According to PBEsol, AuAgGe2Se2S4 in Cm has a mean density of states in a window of roughly ±0.4 eV centred on EF of 0.432 states/eV per atom.

According to HSE06, ordered Sn0.5Ge3.5C in I-4m2 (biaxial ε∥ = +2%, (100) plane) has an atomic volume of 19.5 Å³/atom.

According to r2SCAN+D3(BJ), GeH3Cl in Cmc21 (at 4.5 GPa) has a lowest ω_opt(Γ) (< 0 if imaginary) of 63.40 1/cm.

At the PBEsol level, TlPtHfLi in F-43m shows a lowest ω_opt(Γ) (< 0 if imaginary) of 123.2 1/cm, an average electronic part of the relative permittivity of 18.51, a mean long-wavelength refractive index of 4.302 and a birefringence (ne − no) of 0.000.